We ran PBEsol ΔSCF on HSE06 geometries on an O atom (bonded to 2 Si at 1.59 to 1.67 Å with an angle of 138°; 3.4 Å from the defect's centre; 0.8 Å into the amorphous SiO2 from the Si0.75Ge0.25/SiO2 interface at the channel's lower face) at a Si dangling bond (backed by two Ge and one Si) (charge -1; 0.3 Å into the Si0.75Ge0.25 from the Si0.75Ge0.25/SiO2 interface at the channel's lower face) in a stack of HfO2/SiO2/Si0.75Ge0.25(001) (channel strained to Si) (remark: atoms' shifts narrowly missed their lab check; one small model of the interface; the alloy is an ordered stand-in) and found that its O 1s core-level shift relative to the mean binding energy inside the defect-free amorphous SiO2 on the channel's upper face is -1.12 eV, its initial-state part of the O 1s shift (relative to the mean line inside the amorphous SiO2 on the channel's upper face without the defect) is -0.49 eV and its final-state (screening) part of the O 1s shift (relative to the mean line inside the amorphous SiO2 on the channel's upper face without the defect) is -0.63 eV.